When the band of the rock of CH3 bonded to C (mixed with the twist of CH2 bonded to C and Zn; 2 modes per cell) at the reacting site after the step Hf-O-H* + ZnEt2 → Hf-O-ZnEt* + C2H6 (earlier: HfCl4 binds at O-H and loses Cl as HCl, then H2O replaces the grafted group's Cl with OH, releasing HCl (three times)) on (101) surface of α-cristobalite SiO2 with 4.9 Q³ silanols/nm² (in-plane cell area of 1.6 nm²) is calculated with r2SCAN+rVV10 (remark: such values missed their lab check in r2SCAN+rVV10; the product may have lower forms), the harmonic wavenumber of the band's lowest mode is 941 cm-1 and the harmonic wavenumber of the band's highest mode is 962 cm-1.